DFT results

Q: What does r2SCAN give for SnCd2Se2S2 (space group P1, No. 1)?
A: The directionally averaged hole effective mass (harmonic mean) is 0.386 mₑ and the excess enthalpy over a mechanical mixture of I-4 Cd2SnSe4 and I-4 Cd2SnS4 is 1.389 meV atom⁻¹.

Q: What does r²SCAN+rVV10 give for the (001) surface of Pt6Ni5P (space group Immm) (11.5 Å film)?
A: The D(E) averaged from about 0.2 eV below to about 0.2 eV above EF is 0.975 states/eV per atom, the spin polarisation near the Fermi level is -53.69 % and the maximum spin magnetic moment on a single atom is 1.062 Bohr magnetons.

Task: estimate the HISS result for the (010) facet of ZnHgCdSe3 (space group Cm, No. 8) (4.2 Å thick layer).
Answer: theoretical min. direct gap 2.914 eV

Task: estimate the HSE06 result for V3TaTi4C4 (space group R3m, No. 160).
Answer: D(E) averaged from about 0.4 eV below to about 0.4 eV above EF 0.516 states/eV per atom

Q: What does BEEF-vdW give for the (110) facet of La2MgCa (space group P4mm, No. 99) (5.2 Å thick layer)?
A: The D(E) averaged from about 0.2 eV below to about 0.2 eV above EF is 1.558 states/eV per atom.

Q: What does SevenNet-0 (machine-learned potential) give for the (100) facet of AgV2O6 (space group P-1, No. 2) (3.5 Å thick layer)?
A: The surface energy γ is 0.24 J/m2.

Task: estimate the SG4 result for Ag4Te3SeS2 (space group Cm, No. 8).
Answer: D(E) averaged from about 0.4 eV below to about 0.4 eV above EF 0.381 states/eV per atom and excess enthalpy over a mechanical mixture of C2/m Ag2Te2S and C2/m Ag2Se2S -2.448 meV atom⁻¹

Task: estimate the LDA result for a neutral V_Pt center in PtRb2H4 (space group P4_2/mnm, No. 136) (56-atom host supercell, chemical potentials taken from the elemental phases) (remark: doubtful: it includes the strain energy of another functional's geometry).
Answer: E_form 2.95 eV

Task: estimate the PET-OMat-S (machine-learned potential) result for Pd2Ni3Fe3 (space group Cmmm, No. 65).
Answer: G_Hill 79.27 GPa, Hill Young's modulus EH 204.2 GPa, maximum zone-centre vibrational frequency of the computational cell 261.6 1/cm, excess enthalpy over a mechanical mixture of Cmmm Fe3Pd5 and Cmmm Fe3Ni5 27.59 meV atom⁻¹, Poisson's ratio (Hill) 0.288 and longitudinal wave velocity of the polycrystalline aggregate 5.350 km/s

Task: estimate the r2SCAN result for the (010) facet of Mn3NaO6 (space group C2/m, No. 12) (12.6 Å thick layer).
Answer: total magnetic moment per atom 0.93 μB per atom

Task: estimate the r2SCAN result for the (001) facet of Cu3NiPt2 (space group I4_1/amd, No. 141) (11.0 Å thick layer).
Answer: work function φ 5.26 eV

Q: What does HSEsol give for the (100) facet of InNi2Np2 (space group P4/mbm, No. 127) (7.0 Å thick layer) (remark: not the ground state)?
A: The work function φ is 3.15 eV.

Q: What does AM05 give for a neutral V_Co center in Al2CoTi (space group P4/mmm, No. 123) (supercell size: 32 atoms)?
A: The D(E) averaged from about 0.4 eV below to about 0.4 eV above EF is 0.749 states/eV per atom.

Task: estimate the r²SCAN+SOC result for a neutral V_Ga center in AlGa2Sc2 (space group P4/mbm, No. 127) (supercell size: 30 atoms).
Answer: D(E) averaged from about 0.4 eV below to about 0.4 eV above EF 0.445 states/eV per atom

Q: What does HSE06 give for a film with its surfaces parallel to the (100) planes of Pd2CeSi2 (≈8 Å thick, Ce → La substitution at the outermost Ce sites)?
A: The theoretical band gap is 0.00 eV.

Task: estimate the PBEsol result for a neutral Sc vacancy (site 1 of 4) in Sc7Ga3N2 (space group Cmmm) (24-atom cell).
Answer: D(E) averaged from about 0.4 eV below to about 0.4 eV above EF 0.567 states/eV per atom